First-principles data

copper [Fm-3m, cubic], Ni-F complex formed by replacing two Cu atoms with one Ni and one F, 108-site supercell, 3.99 Å apart on lattice sites 3.57 Å apart, no shared host neighbours; r²SCAN; closest F-Cu contact: 2.22 Å; off-centre shift of fluorine relative to its lattice site: 0.43 Å